Mo(110) with one threefold-site O atom per two top-layer Mo atoms (2×1 periodicity), surface Mo atom (bonded to H, O and 10 Mo; 1.1 Å below the adsorbate-free surface's top heavy atom) beside the adsorbed product of the step H2O → OH* + H* (H2O dissociates at a bond to H), surface coverage 0.89 nm⁻²
functional: RPBE ΔSCF on r²SCAN+rVV10 geometries
remark: the product may have lower forms
core-level Mo 3d5/2 binding energy (from the Fermi level, calibrated to one measured line): 228.08 eV
core-level Mo 3d5/2 binding-energy shift (relative to the substrate's own line): 0.18 eV